Calculated properties

Compound, Space group, Case, Theory, Remark, Result
Pt2Co, I4/mmm, -, TASK, -, D(E) averaged from about 0.4 eV below to about 0.4 eV above EF 0.767 states/eV per atom; spin polarization near EF -59.75 %; max. atomic spin moment ms 2.290 μB
Cd2Ni2Pt2TiZr, "P-4m2, #115", "SL with (m, n) = (2, 2)", AM05, -, D(E) averaged from about 0.4 eV below to about 0.4 eV above EF 0.742 states/eV per atom
Ni6MnBi, Fm-3m, 1 + 1 superlattice, DFT-PBEsol, -, D(E) averaged from about 0.4 eV below to about 0.4 eV above EF 0.928 states/eV per atom; spin polarization near EF 6.35 %; max. atomic spin moment ms 3.446 μB
YCu3AsP, P3m1, 1 + 1 superlattice, SCAN+rVV10, doubtful: the cell may not be fully relaxed, D(E) averaged from about 0.4 eV below to about 0.4 eV above EF 0.097 states/eV per atom
TiRh3, Pm-3m, -, DFT (LDA), -, D(E) averaged from about 0.4 eV below to about 0.4 eV above EF 0.923 states/eV per atom
Y2Si3Ge3, C2/m, 2 + 2 superlattice, TASK, -, D(E) averaged from about 0.4 eV below to about 0.4 eV above EF 0.283 states/eV per atom
RuNbO4, "Cmmm, #65", "SL with (m, n) = (1, 1)", SCAN+rVV10, -, D(E) averaged from about 0.4 eV below to about 0.4 eV above EF 0.626 states/eV per atom
TaZrC2, "R-3m, #166", "SL with (m, n) = (1, 1)", r2SCAN+rVV10, -, D(E) averaged from about 0.4 eV below to about 0.4 eV above EF 0.260 states/eV per atom
La4MgAgPb2, P4/mmm, 3 + 3 superlattice, DFT-HSE06, -, D(E) averaged from about 0.4 eV below to about 0.4 eV above EF 0.673 states/eV per atom
Ti2PbBaS6, "P4/mmm, #123", "SL with (m, n) = (2, 2)", DFT-r2SCAN, -, D(E) averaged from about 0.4 eV below to about 0.4 eV above EF 0.223 states/eV per atom
PdTa2, "P4/nmm, #129", -, revTPSS, -, D(E) averaged from about 0.4 eV below to about 0.4 eV above EF 0.787 states/eV per atom
Ir3ScB2, "P6/mmm, #191", -, DFT-r2SCAN, -, D(E) averaged from about 0.4 eV below to about 0.4 eV above EF 0.368 states/eV per atom
Ti6TlInN2, P4/mmm, 1 + 1 superlattice, DFT-r2SCAN, -, D(E) averaged from about 0.4 eV below to about 0.4 eV above EF 1.021 states/eV per atom
AlPd2Nb, "P63/mmc, #194", -, DFT-PBEsol, -, D(E) averaged from about 0.4 eV below to about 0.4 eV above EF 0.598 states/eV per atom
Al4WCrTi4, "P4/m, #83", -, DFT-PBEsol, -, D(E) averaged from about 0.4 eV below to about 0.4 eV above EF 0.746 states/eV per atom; spin polarization near EF -15.54 %; max. atomic spin moment ms 2.843 μB
Ga3CdCa, "I-4m2, #119", -, DFT-HSE06, -, D(E) averaged from about 0.4 eV below to about 0.4 eV above EF 0.187 states/eV per atom
Ga2RuNiSc2, "Pmma, #51", "SL with (m, n) = (2, 2)", DFT-HSE06, -, D(E) averaged from about 0.4 eV below to about 0.4 eV above EF 0.505 states/eV per atom
In2SeS, P4/mmm, 3 + 3 superlattice, DFT-HSE06, -, D(E) averaged from about 0.4 eV below to about 0.4 eV above EF 0.387 states/eV per atom
Co2Fe4SiGe, "P-4m2, #115", "SL with (m, n) = (1, 1)", OFR2, -, D(E) averaged from about 0.4 eV below to about 0.4 eV above EF 0.525 states/eV per atom; spin polarization near EF 16.36 %; max. atomic spin moment ms 2.703 μB
InCuY2C, "P4/mmm, #123", -, LDA+U, -, D(E) averaged from about 0.4 eV below to about 0.4 eV above EF 0.706 states/eV per atom
Y5C, R-3m, -, DFT-r2SCAN, -, D(E) averaged from about 0.4 eV below to about 0.4 eV above EF 1.157 states/eV per atom
BaAg2Sb2, I4/mmm, -, WC, -, D(E) averaged from about 0.4 eV below to about 0.4 eV above EF 0.380 states/eV per atom
Al3Ta4Si3, "P2/m, #10", "SL with (m, n) = (1, 1)", DFT-r2SCAN, -, D(E) averaged from about 0.4 eV below to about 0.4 eV above EF 0.427 states/eV per atom
Bi2SnAl2, "I4/mmm, #139", -, MS-PBEl, -, D(E) averaged from about 0.4 eV below to about 0.4 eV above EF 0.519 states/eV per atom